## Zn2Cd2SeTe3 (Amm2)
r2SCAN results
remark: doubtful
low-frequency dielectric constant: 10.8

## Ba2YAg5S6 (C2/m), -0.5% (010) biaxial strain
r2SCAN results
low-frequency dielectric constant: 14.3

## In2Ga2SSe3 (Pm)
r2SCAN+D4 results
remark: doubtful
low-frequency dielectric constant: 9.1

## SrZnO2 (Pnma)
PBEsol results
low-frequency dielectric constant: 14.1

## RbHgInF6 (P312)
PBEsol results
low-frequency dielectric constant: 6.4

## Li2Ga2Se3Te (C2), +2% (010) biaxial strain
PBEsol results
low-frequency dielectric constant: 9.4

## InVO4-V, -3% (001) biaxial strain
PBEsol results
low-frequency dielectric constant: 41.0

## zinc-blende ZnSe (F-43m), -3% uniaxial strain along [001]
PBEsol results
remark: doubtful
low-frequency dielectric constant: 10.3
experiment: unstrained ZnSe (F-43m): static permittivity = 9.1 (unclamped)